## Si₂GeSn(112̄0) surface in P3m1, 4.1-Å-thick slab passivated with hydrogen
r2SCAN results
electron affinity: 2.53 eV

## Li₃PSe₄ (lithium tetraselenophosphate) in I4̄2m
PBE+D3(BJ) results
remark: doubtful: it includes the strain energy of another functional's geometry
formation energy: -0.75 eV/atom